Calculated properties

- AlFeCu2O4 in No. 164: DFT-PBEsol average DOS within approximately ±0.2 eV of the Fermi level 0.449 states/eV per atom, spin polarization near the Fermi level -99.93 %, maximum site-projected spin moment 0.993 μ_B
- RhMn3 in No. 115, shear strain of +5.4% between the [001] and [110] directions: TASK magnetic moment per atom 0.00 Bohr magnetons per atom
- Rh2CrCa in No. 123, pressure: 6 GPa: WC magnetic moment per atom 0.48 Bohr magnetons per atom
- Mn3AsCl2Br in No. 6, biaxial ε_∥ = -1%, (010) plane: DFT-r2SCAN magnetic moment per atom 2.11 Bohr magnetons per atom
- RuCo4Si5 in Cmmm: DFT-r2SCAN calculated bandgap energy 0.00 eV
- COTe in No. 160: DD-r2SCANH calculated lowest direct bandgap 5.711 eV
- InTlO2 in No. 46: DFT-PBEsol electron effective mass 0.60 m0
- NaCl-type USb: DFT-PBEsol average DOS within approximately ±0.2 eV of the Fermi level 3.694 states/eV per atom, mean carrier speed at the Fermi energy 0.898 10⁵ m/s, spin polarization near the Fermi level 86.14 %, maximum site-projected spin moment 2.244 μ_B [observed: ordered moment = 2.82 μB (for U, antiferromagnetic)]
- ordered Al0.75Ga0.25 in No. 221: HISS mean carrier speed at the Fermi energy 14.57 10⁵ m/s, modulus of rigidity (Hill average) 13.28 GPa, modulus of elasticity (Hill average) 37.70 GPa, elastic stiffness coefficient c11 88.88 GPa, elastic stiffness coefficient c12 72.72 GPa, elastic stiffness coefficient c44 18.52 GPa
- layered perovskite Ta2SrK2O7, -1% axial strain in the [110] direction: DFT-PBEsol electron effective mass 0.42 m0
- IrCsS2 in No. 160: DFT-r2SCAN θ_D from the mean sound velocity 283.0 K
- Co2FeTi2 in No. 71, +1% axial strain in the [001] direction: DFT-PBEsol first-shell Fe bond distance (max.) 2.287 Å, average Poisson strain -0.286 %
- Ga3B3N4As2 in No. 38: rev-vdW-DF2 heat of formation 0.01 eV per atom
- CoFe2B2 in No. 71: PBEsol+DMFT calculated bandgap energy 0.00 eV
- A15 GaV3, AFM, alternating (111) planes: DFT-PBEsol average DOS within approximately ±0.2 eV of the Fermi level 1.829 states/eV per atom, energy relative to the ferromagnetically initialized configuration 0.00 meV per V atom
- Fr2KScCl6 in Fm-3m: DFT-HSE06 calculated bandgap energy 5.70 eV